MnFe in Pm-3m, (110) surface, 5.9 Å film; DFT (PBEsol); E_surf: 3.12 J/m2
Hg2MgSTe2 in Imm2, No. 44, (100) facet, 4.5 Å slab; PET-MAD-S 1.6+D3(BJ) (machine-learned potential); E_surf: 0.36 J/m2
Li2SiO3 (lithium metasilicate) in Cmc21, No. 36, (110) facet, 4.6 Å slab; PBE+D3(BJ) (remark: doubtful: it includes the strain energy of another functional's geometry); E_surf: 1.79 J/m2
KO3Br in R3m, No. 160, (11-20) facet, 5.9 Å slab; SevenNet-0+D3(BJ) (machine-learned potential); E_surf: 0.26 J/m2
TiCoSi in P-62m, No. 189, (10-10) facet, 20.6 Å slab; DFT-LDA (remark: doubtful: it includes the strain energy of another functional's geometry); E_surf: 3.29 J/m2
monoclinic aluminum niobate, (001) facet, 12.3 Å slab; DFT (PBE) (remark: doubtful: it includes the strain energy of another functional's geometry); E_surf: 0.64 J/m2
PtPdGeSi in Pmc21, No. 26, (010) facet, 12.3 Å slab; DFT (PBE); E_surf: 1.62 J/m2
ordered InP0.5As0.5 in P3m1, No. 156, (11-20) facet, 6.3 Å slab; MACE-MPA-0 (machine-learned potential); E_surf: 0.47 J/m2
ordered Sn0.5Si0.5O2 in Cmmm, No. 65, (010) facet, 6.4 Å slab; MACE-MPA-0+D3(BJ) (machine-learned potential); E_surf: 1.31 J/m2
Mo4GaSe8 in F-43m, No. 216, (001) facet, 15.2 Å slab; DFT (r2SCAN) (remark: doubtful: it includes the strain energy of another functional's geometry); E_surf: 0.34 J/m2
Ta3CN2 in Amm2, No. 38, (010) facet, 13.8 Å slab; DFT (PBE); E_surf: 3.04 J/m2
fcc calcium, (110) facet, 17.4 Å slab; WC (remark: doubtful: it includes the strain energy of another functional's geometry); E_surf: 0.59 J/m2